Calculations on a free-standing (110) film of 6 cation layers cut from tetragonal (P42/nmc) ZrO2 (indexed on a 3.6 × 3.6 × 5.2 Å cell, with 1 × (O replaced by 2 F) on each face per 26 Å² cell) with LDA on r2SCAN+rVV10 geometries (remark: not checked against measurements; the bare film is only metastable; it may have no barrier to the lower form; only metastable) yield a substitution energy per O replaced with 2 F, relative to the clean slab, with HF as reactant and H$_{2}$O as by-product (negative if exothermic) of -2.866 eV.
With r2SCAN+rVV10, we obtain for a freestanding (001)-oriented Hf$_{0.5}$Zr$_{0.5}$O$_{2}$ thin film 6 cation layers thick, cut from the ferroelectric orthorhombic Pca2_1 phase (polar axis c, Hf and Zr in alternate planes, with 1 × (O added as a peroxide) on each face per 26 Å² cell, faces named by its polarization as cut) (remark: not checked against measurements; the film left that phase as it relaxed, and what it became depends on the search; rough, as the bare film leaves this phase) an oxygen adsorption energy E$_{ads}$ per adatom in the peroxo configuration, with respect to the clean film and O$_{2}$ (exothermic if negative) of 0.026 eV.